Calculated properties

* thermal ALD of TiSi2 on Si-terminated C54-TiSi2(111) from Ti(N(CH3)2)2Cl2, then Si2H6, doses: 10 Pa for 2 s then 100 Pa for 10 s, with 5 s purges: a mean-field microkinetic model on rev-vdW-DF2 (worse than guessing on published processes) (remark: this model missed its lab check; growth from the precursor alone may be false; the model has no sink for the precursor's carbon, so any that stays limits growth; some by-products' volatility is assumed; saturation is unsure, as dense layers rebuild the surface; no growth of TiSi2, with solid SiC favoured; that may be false, as this functional puts deposition too far uphill; the precursor alone deposits more if its residues can form a compound) net growth per cycle (GPC) of Si at 300 °C 0.00 atoms/nm²